Calculated properties

We ran r²SCAN+rVV10 on polar Pca2₁ ZrO₂ containing La on 6.25% of cation sites together with compensating O-site vacancies on 1.56% of O sites ((001) film at +1% biaxial strain, one quasi-random Zr30La2O63 cell, uniform polarization reversal with the polar and spacer layers swapping roles) (remark: not checked against measurements) and found that its ferroelectric switching energy barrier is 32.5 meV per formula unit, its energy of the switched state referenced to the as-built state, dopants staying on the same sites is 18.8 meV per formula unit and its half of the polarisation reversal 2P_s along the c-axis is 36.7 μC/cm2. When polar o-HfO₂ co-doped on the cation sublattice with La (6.25%) and V (6.25%) (stress-free, one quasi-random Hf28La2V2O64 cell, uniform polarization reversal with oxygen crossing the cation planes, through Pbcm) is calculated with r2SCAN (remark: not checked against measurements), the ferroelectric switching energy barrier is 145.5 meV per formula unit, the energy of the switched state referenced to the as-built state, dopants staying on the same sites is 11.8 meV per formula unit and the half of the polarisation reversal 2P_s along the c-axis is 80.9 μC/cm2. We ran LDA on polar orthorhombic (Pca21) ZrO₂ with Ce on 6.25% of the cation sites ((111) film at +1% biaxial strain, one quasi-random Zr30Ce2O64 cell, uniform polarization reversal with oxygen crossing the cation planes, through Pbcm) (remark: not checked against measurements) and found that its ferroelectric switching energy barrier is 143.7 meV per formula unit, its energy of the switched state referenced to the as-built state, dopants staying on the same sites is -3.0 meV per formula unit and its half of the polarisation reversal 2P_s along the c-axis is 69.8 μC/cm2. When polar Pca2₁ HfO₂ containing La on 6.25% of cation sites together with compensating O-site vacancies on 1.56% of O sites ((001) film at -2% biaxial strain, one quasi-random Hf30La2O63 cell, uniform polarization reversal through the tetragonal structure) is calculated with PBEsol (remark: not checked against measurements; the tetragonal structure is distorted), the ferroelectric switching energy barrier is 70.0 meV per formula unit, the energy of the switched state referenced to the as-built state, dopants staying on the same sites is 46.6 meV per formula unit and the half of the polarisation reversal 2P_s along the c-axis is 52.8 μC/cm2. When wurtzite AlN with Ca on 25% of the cation sites and Ge on 25% of the cation sites (stress-free, one quasi-random Al24Ca12Ge12N48 cell, lowest unconstrained path found for polarization reversal in 48 formula units) is calculated with PBEsol (remark: not checked against measurements), the ferroelectric switching energy barrier is 38.9 meV per formula unit. We ran r2SCAN on wurtzite Al₀.₇₅Sc₀.₂₅N alloyed with Mg and Hf at 2.08% and 2.08% of the cation sites, respectively (stress-free, one quasi-random Al34Sc12HfMgN48 cell, uniform polarization reversal through the layered hexagonal structure) (remark: not checked against measurements) and found that its ferroelectric switching energy barrier is 116.6 meV per formula unit, its energy of the switched state referenced to the as-built state, dopants staying on the same sites is 6.9 meV per formula unit and its half of the polarisation reversal 2P_s along the c-axis is 115.3 μC/cm2. We ran PBEsol on polar o-ZrO₂ co-doped on the cation sublattice with La (6.25%) and W (3.12%) (stress-free, one quasi-random Zr29La2WO64 cell, uniform polarization reversal with the polar and spacer layers swapping roles) (remark: not checked against measurements) and found that its ferroelectric switching energy barrier is 27.0 meV per formula unit, its energy of the switched state referenced to the as-built state, dopants staying on the same sites is 2.1 meV per formula unit and its half of the polarisation reversal 2P_s along the c-axis is 51.9 μC/cm2. We ran r2SCAN on polar Pca2₁ Hf₀.₅Zr₀.₅O₂ containing Zn on 3.12% of cation sites together with compensating O-site vacancies on 1.56% of O sites ((111) film at -2% biaxial strain, one quasi-random Zr16Hf15ZnO63 cell, uniform polarization reversal with the polar and spacer layers swapping roles) (remark: not checked against measurements) and found that its ferroelectric switching energy barrier is 42.1 meV per formula unit, its energy of the switched state referenced to the as-built state, dopants staying on the same sites is 24.9 meV per formula unit and its half of the polarisation reversal 2P_s along the c-axis is 51.4 μC/cm2. We ran PBEsol on Si/C co-substituted wurtzite AlN (8.33% of cation sites Si, 8.33% of anion sites C) (stress-free, one quasi-random Al44Si4C4N44 cell, lowest unconstrained path found for polarization reversal in 48 formula units) (remark: not checked against measurements) and found that its ferroelectric switching energy barrier is 95.8 meV per formula unit. We ran r2SCAN on polar o-Hf₀.₅Zr₀.₅O₂ co-doped with cation-site Y (6.25%) and anion-site H (3.12%) (stress-free, one quasi-random Hf15Zr15Y2O62H2 cell, uniform polarization reversal through the tetragonal structure) (remark: not checked against measurements) and found that its ferroelectric switching energy barrier is 56.1 meV per formula unit, its energy of the switched state referenced to the as-built state, dopants staying on the same sites is 19.0 meV per formula unit and its half of the polarisation reversal 2P_s along the c-axis is 47.9 μC/cm2. We ran r²SCAN+rVV10 on Cd-doped wurtzite ZnO with Cd on 8.33% of cation sites ((0001) film at +3% biaxial strain, one quasi-random Zn44Cd4O48 cell, lowest unconstrained path found for polarization reversal in 48 formula units) (remark: not checked against measurements) and found that its ferroelectric switching energy barrier is 48.0 meV per formula unit. We ran HSE06 on r²SCAN+rVV10 geometries on wurtzite AlN alloyed with In and Y at 12.5% and 12.5% of the cation sites, respectively (stress-free, one quasi-random Al36In6Y6N48 cell, uniform polarization reversal through the layered hexagonal structure) (remark: not checked against measurements) and found that its ferroelectric switching energy barrier is 252.5 meV per formula unit. We ran r2SCAN on polar orthorhombic (Pca21) Hf₀.₅Zr₀.₅O₂ with Sn on 6.25% of the cation sites ((001) film at -2% biaxial strain, one quasi-random Hf15Zr15Sn2O64 cell, uniform polarization reversal with oxygen crossing the cation planes, through Pbcm) (remark: not checked against measurements) and found that its ferroelectric switching energy barrier is 149.9 meV per formula unit, its energy of the switched state referenced to the as-built state, dopants staying on the same sites is 0.6 meV per formula unit and its half of the polarisation reversal 2P_s along the c-axis is 67.8 μC/cm2. When wurtzite AlN alloyed with In and La at 12.5% and 12.5% of the cation sites, respectively (stress-free, one quasi-random Al36In6La6N48 cell, lowest unconstrained path found for polarization reversal in 48 formula units) is calculated with r2SCAN (remark: not checked against measurements), the ferroelectric switching energy barrier is 40.1 meV per formula unit. When polar o-Hf₀.₅Zr₀.₅O₂ co-doped on the cation sublattice with Y (3.12%) and P (3.12%) (stress-free, one quasi-random Hf15Zr15YPO64 cell, uniform polarization reversal through the tetragonal structure) is calculated with PBEsol (remark: not checked against measurements; probably an upper bound), the ferroelectric switching energy barrier is 23.9 meV per formula unit. When Be-doped wurtzite ZnO with Be on 8.33% of cation sites ((0001) film at -2% biaxial strain, one quasi-random Zn44Be4O48 cell, lowest unconstrained path found for polarization reversal in 48 formula units) is calculated with LDA (remark: not checked against measurements), the ferroelectric switching energy barrier is 71.3 meV per formula unit.